First-principles data

Yb$_{2}$Sn$_{2}$O$_{7}$ pyrochlore / r2SCAN / density of states effective mass for electrons: 5.7 m_e / 300 K effective density of conduction-band states N$_{C}$: 3.5e+20 cm⁻³ / spacing of the two lowest conduction bands in the spin channel of the CBM: 0.01 eV / energy separation to the opposite-spin conduction band minimum: 2.62 eV / hole effective mass m$_{p}$*: 16 m_e / valence band DOS mass: 11 m_e